First-principles data

Within PBEsol, TiCoGe2Si2 in R3m is found to have a N(E) within ~0.2 eV of EF of 0.378 states/eV per atom.
NiTi2 in Fm-3m was studied in vdW-DF2, where its N(E) within ~0.2 eV of EF equals 1.856 states/eV per atom and its average Fermi velocity equals 1.873 10⁵ m/s.
Ta2TiVC4 in C2/m (-1.2% axial strain in the [010] direction) was studied in PW91, where its N(E) within ~0.2 eV of EF equals 0.409 states/eV per atom.
Within r2SCAN, Pt2Cu3Al5 in P4/mmm (remark: doubtful) is found to have a N(E) within ~0.2 eV of EF of 0.248 states/eV per atom.
Within PBE, SnGePb6 in P-42m (biaxially strained by +1.5% in the (001) plane, cell otherwise fixed) is found to have a N(E) within ~0.2 eV of EF of 0.301 states/eV per atom, an E(ε) − E(0) of 3.416 meV atom⁻¹ and a mean in-plane normal stress in the tension-positive convention of 0.842 GPa.
Within LDA (VWN), NbTa3 in P4/mmm is found to have a N(E) within ~0.2 eV of EF of 1.381 states/eV per atom and an average Fermi velocity of 5.195 10⁵ m/s.
Within r2SCAN, Ti2V2Si3Pd in Pm (+2% uniaxial strain along [001], other dimensions held) is found to have a N(E) within ~0.2 eV of EF of 0.690 states/eV per atom, an E(ε) − E(0) of 3.719 meV atom⁻¹ and a uniaxial stress (tension positive) of 4.189 GPa.
Within PBEsol, In4N3As in Amm2 (ε_biax = +1% in the (010) plane) is found to have a N(E) within ~0.2 eV of EF of 0.125 states/eV per atom.